formula; system; theory; remark; result
4H-SiC; C_Si-B_Si pair, 4H polytype, 0 charge state, C1 symmetry; r2SCAN; further local modes may be missing; "length of the defect's shortest C-C bond 1.572 Å; mean B–C distance (defect B to 3 C neighbours) 1.644 Å; net integrated spin magnetization 1 μB"
α-Al2O3; C_O-C_Al pair, q = 0, point group C1; RPBE at r2SCAN's lattice; -; bond length r(C–C) in the defect center 1.352 Å
zinc-blende InP; C_P-C_P pair, charge state +2, Cs symmetry; RPBE at r2SCAN's lattice; -; length of the defect's C-C bond from a single-k-point calculation in a supercell of 64 sites 1.269 Å